First-principles data

crystal & case & method & remark & In 3d XPS binding energy shift vs. the mean over In atoms in the defect-free film [eV] \\
\hline
amorphous In-Zn-O with In:Zn = 2:1 & In atom (with a share of the trapped electrons; neighbours O at 2.04, 2.19 and 2.51 Å; nearest metal In at 2.88 Å; 2.97 Å from the defect) at an O vacancy holding one H (charge -1; as H on metal; the missing O was bonded to 3 In; nearest metals In at 1.8 Å, In at 2.0 Å, In at 3.0 Å, In at 3.5 Å and Zn at 3.5 Å) & LAK ΔSCF on r²SCAN geometries & not checked against measurements; a learned potential made the glass; it may ionize in a larger cell; metals trap two of the electrons, and in HSE06 such forms are almost never as stable as charge +1; includes a lasting rearrangement of the glass; without the cell's charged background, about 0.2 eV higher per unit of positive charge & -0.51 \\